At the PBE+U level, Zn2CoW2O8 (space group #15) shows an E_f of -1.9 eV atom⁻¹.
According to PBEsol, SnZrSrBaO6 (space group #216) (remark: doubtful) has a harmonic average of the effective mass of holes over crystal directions of 1.183 mₑ.
According to LDA, Al3Ga2InN6 (space group #8) has a calculated lowest direct band-gap energy E_dir of 2.338 eV.
According to SevenNet-0 (machine-learned potential), Al4P3As (space group #166) has an isotropic shear modulus μ (Hill approximation) of 57.92 GPa, a VRH Young's modulus of 148.6 GPa, an elastic stiffness coefficient c11 of 188.5 GPa, an elastic stiffness coefficient c12 of 72.01 GPa, an elastic stiffness coefficient c13 of 81.37 GPa and an elastic stiffness coefficient c33 of 180.2 GPa.